With HSE06, we obtain for Os replacing Al in aluminum nitride (charge -1, spin 1, about C3v symmetry, nucleus: Al with 4 N at 1.82 to 1.90 Å, 3.14 Å from the atom with the most spin, mean of 6 alike) (remark: the isotropic part lacks core polarization) an isotropic ²⁷Al HFCC of 8.97 MHz and an axial part b of the aluminum-27 hyperfine interaction (A∥ = A_iso + 2b) of -0.71 MHz.
With r2SCAN on HSE06 geometries, we obtain for Mg replacing Al in theta-alumina (charge +1, spin 1, on the Al site with 6 O at a mean 1.93 Å, about Cs symmetry, nucleus: Al with 6 O at 1.87 to 1.97 Å, 1.97 Å from the atom with the most spin, mean of 2 alike) (remark: the isotropic part lacks core polarization) an isotropic ²⁷Al HFCC of -6.98 MHz and an axial part b of the aluminum-27 hyperfine interaction (A∥ = A_iso + 2b) of 0.38 MHz.